Calculated properties

Crystal & Symmetry & Case & Method & Remark & Result & experimental value \\
\hline
Cd2SiO4 & I-42d & - & HSE06@PBE & - & computed smallest direct gap 3.062 eV & - \\
CsSnClI2 & Pmmm & -1% uniaxial deformation along [010] & LAK & - & effective mass of electrons 0.86 m_0 & - \\
LuPt2Si2 & I4/mmm & - & r2SCAN+D3(BJ)-ATM & doubtful: it includes the strain energy of another functional's geometry & formation energy per atom -1.0 eV/atom & - \\
GdYO3 & P3m1 & - & PBEsol & - & density 7.202 g cm⁻³; average nearest-neighbor distance ⟨d_NN⟩ 2.278 angstrom; a 3.671 angstrom; lattice constant c 5.810 angstrom; average nearest-neighbor distance at the 4-coordinate Y site 2.216 angstrom & - \\
Sn2Si2CGe3 & Amm2 & +0.5% uniaxial deformation along [010] & GFN1-xTB (tight binding) & - & elastic strain energy -0.061 meV atom⁻¹; σ_uniaxial (tensile > 0) 0.256 GPa & - \\
Na4BrCl3 & Pm-3m & +4.5% biaxial strain in the (001) plane & PBE & - & elastic strain energy 11.33 meV atom⁻¹; avg. in-plane stress (+ = tension) 1.682 GPa & - \\
Na2PO8Cl & P3 & +1.5% uniaxial deformation along [0001] & RPBE & doubtful: it relaxed to a cell whose proportions differ from the given one's by over 8% & computed bandgap 0.0 eV & - \\
Bi2O3 & Fd-3m & - & HSE06@PBE & - & computed bandgap 3.9 eV & Bi2O3 (α, P21/c): band gap = 2.84 eV (powder) \\